Calculated properties

formula & symmetry & case & functional & remark & result \\
\hline
alpha-Al2O3 & R-3c & P_Al, charge +1, spin 1/2, about C3 symmetry, nucleus: O with 3 Al at 1.81 to 1.94 Å, 2.23 Å from the atom with the most spin, mean of 3 alike & hybrid DFT (HSE06) & this charge is never the stable one & principal ¹⁷O hyperfine value (smallest in size) -52.4 MHz; principal ¹⁷O hyperfine value (middle in size) -52.6 MHz; principal ¹⁷O hyperfine value (largest in size) -104 MHz; core-polarization part of the isotropic ¹⁷O hyperfine coupling 13.3 MHz \\
TiO2:Zn,Sb (α-PbO2 type, 1 Zn_Ti + 2 Sb_Ti per 8 f.u.) & - & lowest arrangement found, stress-free & r2SCAN+rVV10 & this method missed its lab check; these methods wrongly put other TiO2 phases below rutile; the α-PbO2-type cell's phonons weren't tested & energy relative to the rutile phase -21.6 meV per formula unit \\
aluminum-doped ZrO2 in the polar Pca2_1 phase, Al on 6.25% of cation sites with compensating V_O on 1.56% of O sites & - & (001) film at +2% biaxial strain, one quasi-random Zr30Al2O63 cell, single domain, axis 1 the long one and 3 along the polarization as counted from fluorite & DFT-LDA & not checked against measurements & elastic constant C11 268 GPa; elastic constant C22 358 GPa; elastic constant C33 358 GPa; elastic constant C23 124 GPa; elastic constant C13 98 GPa; elastic constant C12 91 GPa \\
Si2N2O & Cmc21 & C_N, in its lowest form at each charge & hybrid DFT (HSE06) & the supercell may bias an open shell's anisotropy; not checked against measurements & change in formation energy at a hydrostatic volume change of -1.5% (charge 0) 65 meV; change in formation energy at a hydrostatic volume change of +1.5% (charge 0) -72 meV; change in formation energy at -2% biaxial strain in the (001) plane (charge 0) 77 meV; change in formation energy at +2% biaxial strain in the (001) plane (charge 0) -133 meV; change in formation energy at -1% strain under uniaxial stress along [100] (charge 0) 5 meV; change in formation energy at +1% strain under uniaxial stress along [100] (charge 0) -10 meV \\
Ta & Im-3m & B interstitial at the 1/2⟨111⟩ edge dislocation, Burgers vector 1/2⟨111⟩, line along ⟨112⟩, glide plane (110), one defect per 8.0 Å of line & DFT (PBEsol) & - & distance from B to its nearest atom (in the bulk) 2.09 Å; Löwdin charge of B (in the bulk) -0.80 e \\
the second transition state in the aqueous cleavage of the Ga-O bond of Ga(OH)2(H2O)-OZn(OH)(H2O)2 (a cluster model of an oxide of In, Ga, Zn or Sn, such as IGZO or ITO) by HF2⁻ & - & 3 further explicit waters, etchant at 1 mol/L, a path on which the metal first binds the new group; at this point: Ga-O breaks & ωB97M-V/SMD//B3LYP-D4 & - & Ga-O Wiberg bond order (bond to the leaving group) 0.15; intrinsic atomic orbital charge on the central Ga 1.33 e; intrinsic atomic orbital charge on the leaving O -1.03 e \\
2H-MoSe2 & P63/mmc & Cl_i, with the pure elements as reservoirs & hybrid DFT (HSE06) & a lower state may be missing; not checked against measurements & formation energy with Fermi level in mid gap 2.19 eV; most stable charge with Fermi level in mid gap -1 e; formation energy with Fermi level at valence band top (charge +1) 2.37 eV; formation energy with Fermi level at valence band top (charge -1) 2.90 eV \\
Ir(111) slab with a p(2×2) array of O adatoms in threefold fcc positions (¼ monolayer) & - & surface Ir atom (bonded to 9 Ir, and to N of the adsorbate; 1.2 Å below the adsorbate-free surface's top heavy atom) beside intact adsorbed N2O, coverage 0.98 per nm² & r2SCAN on r2SCAN+rVV10 geometries & at best metastable, as a reacted form is lower & Bader charge of Ir (ground state) 0.15 e; Bader charge of Ir (with the core hole, counting its charge) -0.01 e \\
the reaction NH2* + O* → NH* + OH* on Si-terminated Mo3Si(110) & - & - & harmonic transition-state theory on rev-vdW-DF2 & this method missed its lab check on barriers; a lower minimum lies just before the saddle & log10 of the forward rate constant in s⁻¹ (200 °C, per site at unit coverages) 6.4; log10 of the forward rate constant in s⁻¹ (300 °C, per site at unit coverages) 7.6; log10 of the forward rate constant in s⁻¹ (400 °C, per site at unit coverages) 8.4 \\
gas-phase reaction FeCl2 → FeCl + Cl & - & - & a collision-limit estimate on ωB97M-V//PBE0-D3(BJ) & not checked against measurements; unsure, as CCSD(T) disagrees; spin-contaminated; a ground state's spin is unsure & log10 of an upper bound on the high-pressure rate constant in s⁻¹ (200 °C) -33.7; log10 of an upper bound on the high-pressure rate constant in s⁻¹ (300 °C) -24.9; log10 of an upper bound on the high-pressure rate constant in s⁻¹ (400 °C) -18.8 \\
the gas-phase dissociative electron attachment e⁻ + CH2(SiMe3)2 → (CH3)2SiCH2Si(CH3)3 + CH3⁻ & - & parent molecule: bis(trimethylsilyl)methane & PBE0-D3(BJ)//ωB97X-D3(BJ) & not checked against measurements & thermochemical threshold energy at 0 K 3.83 eV \\
TMIn adsorbed on the clean Ru(0001) surface & - & coverage 0.99 per nm², reacted: split into InCH3 (on Ru) and 2 × CH3 (on Ru), 2 In-C bonds opened & rev-vdW-DF2 & - & shortest bond from adsorbate In to surface Ru 2.71 Å \\
gas-phase ion-pair formation e⁻ + CF3OCF=CF2 → CF2CFO⁻ + CF3⁺ + e⁻ & - & parent molecule: perfluoro(methyl vinyl ether) & r2SCAN-D4//ωB97X-D3(BJ) & not checked against measurements & thermochemical threshold energy at 0 K 9.19 eV \\
LiNi2P2 & I4/mmm & r2SCAN structure & DFT (r2SCAN) & - & ballistic conductance per area (across the (001) plane) 0.618 ×10¹⁵ S/m²; ballistic conductance per area (across the (100) plane) 0.685 ×10¹⁵ S/m²; ballistic conductance per area (across the (110) plane) 0.672 ×10¹⁵ S/m²; ballistic conductance per area (across the (101) plane) 0.676 ×10¹⁵ S/m²; ballistic conductance per area (across the (111) plane) 0.666 ×10¹⁵ S/m² \\
HF/α-MoO3(010) adsorption system (0.8 molecules nm⁻², initially clean surface) & - & reaction HF(g) → HF(surface, split or whole), 1.29 nm² cell & RPBE//r2SCAN+rVV10 & not checked against measurements; the slab may be too thin & mean reaction energy (from zero up to this coverage) 0.14 eV \\
epitaxial Al0.25Ga0.75N on GaN(0001) with no misfit strain relaxation & - & Ga atom (bonded to 4 N at 1.92 to 1.95 Å; 3.8 Å from the defect's centre; 4.2 Å into the GaN from the interface at the N face (000-1) of GaN) at interstitial H (charge -1; 5.5 Å into the GaN from the interface at the Ga face (0001) of GaN) in a stack & r2SCAN ΔSCF on HSE06 geometries & atoms' shifts narrowly missed their lab check; one small model of the interface; the alloy is an ordered stand-in & core-level Ga 2p binding-energy shift (relative to the same atom without the defect) -0.44 eV \\
cyclo[CH2CH2CH2CH2CH2CH2CH2CH2]* → cyclo[CH2CH2CH2CH2CH2CH2CH2CH]* + H* on Rh(111) & - & - & rev-vdW-DF2 & this method missed its lab check & activation barrier from the adsorbed reactant 0.69 eV; energy of the transition state relative to the gas-phase reactant -0.18 eV \\
amorphous InGaZnO4 of low density (5.24 g/cm³) & - & Zn atom (bonded to 4 O; 2.86 Å from the defect) at an O vacancy (charge 0; the missing O was bonded to 2 Ga and 1 Zn; nearest metals Ga at 1.7 Å, Ga at 1.8 Å, Zn at 1.9 Å, Zn at 2.9 Å and Zn at 3.6 Å) & DFT (r2SCAN) & not checked against measurements; a learned potential made the glass; with the core hole its sign may differ & initial-state Zn 1s binding-energy shift (relative to its element's mean in the defect-free film) 0.16 eV; initial-state Zn 1s binding-energy shift (relative to the same atom without the defect) -0.01 eV \\
gaseous GeHMeCl2⁻ & - & doublet, anion of: dichloro(methyl)germane & ωB97X-D3(BJ) & - & zero-point energy 1.246 eV; lowest harmonic wavenumber 96 cm-1; highest harmonic wavenumber 3163 cm-1 \\
vacuum-separated HfO2 (100) slab containing 6 cation planes and constructed from the antipolar orthorhombic structure (space group Pbca) & - & indexed on a 10.0 × 5.2 × 5.0 Å cell, with 1 H2O taken up on each face per 26 Å² cell & HSE06 on r2SCAN+rVV10 geometries & not checked against measurements; sensitive to the arrangement of H; the k-mesh can miss a band edge & ionisation energy (mean of both faces) 7.61 eV; electron affinity (mean of both faces) 1.69 eV; theoretical band gap (counting any surface states) 5.9 eV \\
amorphous oxide of In and Ga in the atomic ratio 1:1 & - & O atom (bonded to 1 In and 2 Ga at 1.88 to 2.14 Å), defect-free, quenched sample 2 & LAK on r2SCAN geometries & such values missed their lab check; a learned potential made the glass & quadrupole coupling C_Q of ¹⁷O 4.31 MHz \\
SiO adsorbed on the Al-terminated RuAl(100) surface & - & - & rev-vdW-DF2 & - & zero-point energy change on adsorption 0.04 eV; net Bader charge on the adsorbate -1.94 e; work function change on adsorption (one adsorbate per 1.07 nm²) 0.61 eV; highest harmonic wavenumber of the adsorbate 582 cm-1 \\
gas-phase dissociation MoCl4(PMe3)⁺ → MoCl4⁺ + PMe3 & - & - & ωB97M-V//ωB97X-D3(BJ) & not checked against measurements & dissociation energy at 0 K 2.24 eV \\
zinc-blende BN & - & Fe_B, neutral, 5 unpaired electrons & DFT (PBEsol) & - & distance from Fe to N (the 4 nearest N) 1.80 Å; stretching force constant between Fe and N (the 4 nearest N) 22.1 eV/Å² \\
Ga2O3 (bulk) & C2/m & etch reaction 1/2 Ga2O3(s) + 3 HCl(g) + 2 CO(g) → GaCl3(CO)2(g) + 1.5 H2O(g) & ωB97M-V//r2SCAN+rVV10 & only r2SCAN+rVV10 has a lab check's verdict & overall reaction energy per atom removed -0.42 eV \\
reaction 5 TaF5(g) + 7/2 H2(g) + 6 NH3(g) → Ta5N6(s) + 25 HF(g) & - & - & r2SCAN+rVV10//rev-vdW-DF2 & this method missed its lab check, putting depositions too far uphill & electronic reaction energy 18.97 eV; reaction free energy with each gas at 1 bar (200 °C) 12.75 eV; reaction free energy with each gas at 1 bar (300 °C) 11.51 eV; reaction free energy with each gas at 1 bar (400 °C) 10.25 eV \\
the gas-phase protolysis MoF6 + CH3OH → Mo(CH3O)F5 + HF & - & - & ωB97X-D3(BJ) & - & Mo-F distance (reacting bond in the first reactant) 1.82 Å; Mo-F Mayer bond order (reacting bond in the first reactant) 0.97; Hirshfeld charge on the Mo in the first reactant 1.15 e; H-O distance (reacting bond in the second reactant) 0.96 Å; H-O Mayer bond order (reacting bond in the second reactant) 0.98 \\
bare Si0.5Ge0.5(100), with buckled dimers (p(2×2)) & - & surface Si atom (bonded to Si and 2 Ge, and to Cl of the adsorbate; 0.5 Å below the adsorbate-free surface's top heavy atom) beside reacted SiMe3Cl (split into C3H9Si (on Ge) and Cl (on Si)), coverage 0.82 per nm² & r2SCAN on r2SCAN+rVV10 geometries & one random arrangement of the alloy; other products may be lower & Bader charge of Si (ground state) 0.73 e; Bader charge of Si (with the core hole, counting its charge) -0.12 e \\
oxygen vacancy in 5:1:3 amorphous In-Ga-Zn oxide (In:Ga:Zn cation ratio) & - & 168-atom sample no. 3, Fermi level at the conduction band minimum, against ½O2 & hybrid DFT (HSE06) & a learned potential made the glass; not checked against measurements & lowest formation energy plus long-range migration barrier (charge +2) 3.00 eV \\
the aqueous cleavage of the Si-O bond of SiF3-OSiH3 (a cluster model of SiO2) by H3PO4 & - & 3 further explicit waters, etchant at 1 mol/L, associative path & ωB97M-V/SMD//B3LYP-D4 & this method missed its lab check; the change with temperature is unreliable & Gibbs energy barrier at 80 °C (largest rise from the reactants or any minimum reached first) 61.6 kJ/mol; log10 of the Eyring rate per bond in s⁻¹ (80 °C, 1 mol/L of etchant) 3.8; Gibbs energy barrier at 160 °C (largest rise from the reactants or any minimum reached first) 79.0 kJ/mol; log10 of the Eyring rate per bond in s⁻¹ (160 °C, 1 mol/L of etchant) 3.4 \\
amorphous oxide of Ga and Zn in the atomic ratio 2:1 & - & O atom (of a hydroxyl; neighbours Ga at 1.89 Å (which has 4 O), Ga at 1.89 Å (4 O); H at 1.048 Å; 1.05 Å from the defect) at interstitial H (charge +1; as a hydroxyl; nearest metals Ga at 2.2 Å, Ga at 2.3 Å, Ga at 2.6 Å, Ga at 2.8 Å and Ga at 3.4 Å) & DFT (r2SCAN) & such values missed their lab check; a learned potential made the glass & quadrupole coupling C_Q of ¹⁷O 6.38 MHz; field-gradient asymmetry η 0.21 \\
Ruddlesden-Popper Sr2TiO4 & - & (001) film clamped to the lattice of SrRuO3, space group I4/mmm, the ideal Ruddlesden-Popper cell's axes a ≤ b & DFT-LDA & not checked against measurements & lattice constant a 3.864 Å; lattice constant b 3.864 Å; lattice constant c 12.316 Å; volume per formula unit 91.95 Å³; mean bond angle at the anions that join octahedra 180.0 degrees \\